First-principles data

We ran optB88-vdW//r2SCAN+rVV10 on the reaction [C6H5N]H* + HfCl4 → [C6H5N]HfCl3* + HCl at a full inhibitor layer of aniline (bound by aniline + OH* → C6H6N* + H2O; 2.3 per nm²) on hydroxylated m-ZrO2(-111) with 4.5 bridging OH/nm² (in-plane cell area 1.33 nm²) (remark: not checked against measurements) and found that its energy of the separated products relative to the separated reactants is -0.79 eV. When the elementary step HCOOH* → HCOO* + H* on CH2CHCH2-covered Mo(110) with 2.7 preadsorbed CH2CHCH2 per nm² (slab cell with a surface area of 1.12 nm²) is calculated with harmonic transition-state theory on r2SCAN+rVV10//rev-vdW-DF2 (remark: the same calculation in rev-vdW-DF2 missed its lab check on clean surfaces' barriers; the barrier may be too high, as the path starts above the reactants' lowest state), the log₁₀ of the forward rate constant k_f (s⁻¹) at 200 °C is 8.7, the log₁₀ of the forward rate constant k_f (s⁻¹) at 300 °C is 9.7, the log₁₀ of the forward rate constant k_f (s⁻¹) at 400 °C is 10.3 and the log10 of the reverse reaction rate per site in s⁻¹ at unit coverages and 300 °C is -5.6. We ran HSE06 on r2SCAN geometries on a Zn atom (bonded to 4 O at 1.95 to 2.09 Å) in amorphous multicomponent oxide with In, Ga and Zn cations in a mole ratio of 2:1:2 (defect-free quenched configuration #3) (remark: such values missed their lab check; a learned potential made the glass; the sign means little, as η is near 1) and found that its ⁶⁷Zn quadrupolar coupling constant C_Q is 18.6 MHz. When gaseous IrCl(CO)2⁺ (doublet, cation of: dicarbonylchloroiridium) is calculated with ωB97X-D3(BJ), the lowest net spin N_α − N_β on one CO ligand (Hirshfeld partitioning) is 0.00 and the highest CO ligand spin population (Hirshfeld) is 0.03. When the reaction Ti(CH3CH(CH3)OH)(CH3CH(CH3)O)2N* → Ti(CH3CH(CH3)O)2N* + CH3CH(CH3)OH* on N/Ti-terminated TiN(100) is calculated with optB88-vdW//rev-vdW-DF2 (remark: this method puts whole depositions too far uphill), the ΔE_r (each adsorbed species calculated separately) is 0.46 eV. When Ag_i migration in HfN (space group Fm-3m, cubic) is calculated with HSE06 on r2SCAN geometries (remark: not checked against measurements; a hybrid on so coarse a k-mesh is unreliable in a metal), the activation energy for migration in three dimensions is 2.14 eV. When a surface Ru atom (bonded to 9 Ru, and to O of the adsorbate; level with the adsorbate-free surface's top heavy atom) beside reacted WOCl4 (split into Cl3OW (on Ru) and Cl (on Ru)) on bare (0001)-oriented ruthenium surface (surface coverage 0.99 nm⁻²) is calculated with r2SCAN on r2SCAN+rVV10 geometries (remark: other products may be lower), the Ru Bader charge (ground state) is 0.15 e and the Ru Bader charge (core-hole state, incl. hole charge) is -0.15 e. When an O atom (of a hydroxyl; neighbours Ga at 1.92 Å (which has 5 O), Zn at 2.01 Å (4 O), In at 2.50 Å (5 O); H at 0.971 Å; 0.97 Å from the defect) at interstitial H (charge -1; as a hydroxyl; nearest metals Zn at 2.4 Å, Ga at 2.4 Å, Ga at 2.5 Å, In at 2.7 Å and Zn at 2.7 Å) in InGaZnO4 (amorphous, quench rate = 270 K/ps) is calculated with r2SCAN (remark: such values missed their lab check; a learned potential made the glass; the structure isn't a minimum in HSE06; it may ionize in a larger cell; metals trap two of the electrons, and in HSE06 such forms are almost never as stable as charge +1), the NQCC C_Q for ¹⁷O is 6.69 MHz and the EFG asymmetry parameter η is 0.75. When a Sn-on-Ga substitution in wurtzite GaN (Δμ_i = 0 for all elements, relative to the elemental phases) is calculated with r2SCAN with HSE06 band edges (remark: not checked against measurements), the defect formation energy at mid-gap is 1.53 eV and the stable charge state q at midgap E_F is 1 e. When the gas-phase dissociation TiEtCl2 → TiEtCl + Cl is calculated with r2SCAN-D4//ωB97X-D3(BJ) (remark: not checked against measurements), the BDE(0 K) is 4.94 eV. When the reaction N-H* + SiH3(NiPr2) → N-SiH3* + HNiPr2 (first ligand exchange) on NH2-covered α-cristobalite SiO2(101) (coverage 4.9 nm⁻²) (A_cell = 1.63 nm²) is calculated with rev-vdW-DF2//r2SCAN+rVV10 (remark: r2SCAN+rVV10 missed its lab check on barriers; the surface is metastable, as it has a lower form), the E(TS) − E(adsorbed reactants) is 1.23 eV, the E(TS) − E(separated reactants) is 0.62 eV, the activation barrier for the reverse reaction, starting from the adsorbed products is 1.14 eV and the overall barrier height including desorption, max(E_j − E_i) over all states i and later states j is 1.23 eV. We ran r2SCAN+rVV10//rev-vdW-DF2 on the reaction Ta(N(CH3)2)* → Ta* + N(CH3)2* on N-terminated ε-TaN(10-11) (remark: this method puts whole depositions too far uphill) and found that its ΔE_r (each adsorbed species calculated separately) is 0.47 eV. When cleavage along a (111) plane doped with Au at Cu sites in Cu (space group Fm-3m, cubic) (4.52 Au atoms/nm² (1 per 4 primitive surface cells), charge-neutral supercell, cleaved between atomic layers 2.06 Å apart) is calculated with r2SCAN (remark: this method missed its lab check), the change in relaxed ideal work of fracture per Au atom (energy at the new surface minus that in the bulk, negative if embrittling) is -0.61 eV and the relative change in relaxed cleavage energy compared with the pristine crystal is -14.2 %. When polar orthorhombic (Pca21) Hf0.5Zr0.5O2 with Sc on 6.25% of the cation sites and W on 3.12% of the cation sites (stress-free, one quasi-random Zr15Hf14Sc2WO64 cell) is calculated with r2SCAN, the mean strain-clamped static permittivity, electronic plus ionic is 24.5, the static relative permittivity ε_r along the long axis a at constant strain is 20.9, the static dielectric constant along b at fixed strain is 26.7 and the static dielectric constant along the polar c axis at fixed strain is 25.8. We ran r2SCAN on tetragonal-phase HfO2 (P42/nmc) with substitutional nitrogen on 3.12% of the anion sublattice and 1.56% of oxygen sites left empty as compensating vacancies (Hf32O61N2 supercell, zero stress) (remark: the same calculation in r2SCAN+rVV10 missed its lab check; the tetragonal cell is distorted, and is tetragonal only on average; linear only in small fields) and found that its mean strain-clamped static permittivity, electronic plus ionic is 46.7, its lowest eigenvalue of the clamped static dielectric tensor is 19.6, its intermediate principal low-frequency dielectric constant at constant strain, ionic plus electronic is 45.7 and its ε_max^S (static, largest principal value) is 74.8. We ran ωB97M-V//PBE0-D3(BJ) on the gas-phase reaction ScCl3(C2H4) → ScCl3 + C2H4 (remark: not checked against measurements) and found that its bond dissociation enthalpy, ΔH_298 is 78.4 kJ/mol, its Gibbs free energy of reaction at 298 K and 1 bar is 40 kJ/mol, its Gibbs free energy of reaction at 500 K and 1 bar is 13 kJ/mol and its Gibbs free energy of reaction at 700 K and 1 bar is -14 kJ/mol.